{"formula": "Sc3Ir2Zn", "sg": "P4/mmm, no. 123", "xc": "r²SCAN", "formation energy per atom [eV/atom]": -0.91}
{"formula": "SrPt2Bi4", "sg": "P42/mnm, no. 136", "xc": "r²SCAN+rVV10", "unscreened Drude ħω_p [eV]": 3.38, "minimum unscreened ħω_p over polarizations [eV]": 3.07, "lowest bulk plasmon energy [eV]": 11.64, "plasmonic figure of merit −ε′/ε″ at 633 nm": 0.22, "total solar absorptance of an opaque surface [%]": 41, "VLT (10 nm film) [%]": 23}
{"formula": "Cs2BO3", "sg": "P63/mmc, no. 194", "xc": "r²SCAN", "NN B–O separation [angstrom]": 1.36, "NN Cs–O separation [angstrom]": 3.03}
{"formula": "TiTaNi6", "sg": "P-6m2, no. 187", "xc": "r²SCAN", "electron occupation of the 3d subshell per titanium atom": 2.9, "occupied Ti 3d band center relative to the Fermi level [eV]": -2.86, "electron occupation of the 5d subshell per tantalum atom": 4.1, "occupied Ta 5d band center relative to the Fermi level [eV]": -3.66, "electron occupation of the 3d subshell per nickel atom": 8.8, "occupied Ni 3d band center relative to the Fermi level [eV]": -2.44}
{"formula": "C26H30Cl2F2N4O2Pd", "sg": "P-1, no. 2", "xc": "r²SCAN+rVV10", "shear modulus G [GPa]": 6.1, "Young's modulus of elasticity [GPa]": 15.9, "Poisson coefficient": 0.30, "density ρ [g/cc]": 1.72, "bulk modulus −V(∂P/∂V) [GPa]": 11.8, "elastic anisotropy index Aᵁ": 4.1}
{"formula": "CaLa2RuO6", "sg": "P21/c, no. 14", "xc": "r²SCAN", "b-axis hole effective mass [m_0]": 3.8, "hole mass 9° off the c-axis [m_0]": 5.2, "hole effective mass at 9° from the a* axis [m_0]": 17}
{"formula": "Pd15GaBi4", "sg": "P4/mmm, no. 123", "xc": "r²SCAN", "atomic volume [Å3/atom]": 16.7}
{"formula": "Sn2PoS6", "sg": "P-31m", "xc": "r²SCAN+rVV10", "conduction-band effective mass [m_0]": 0.64}